{"compound": "HgTiO3", "space_group": "R-3", "method": "r2SCAN+rVV10", "bulk elastic modulus [GPa]": 158}
{"compound": "TiPdPb", "space_group": "F-43m", "method": "r2SCANh", "theoretical band gap E_g [eV]": 0.79}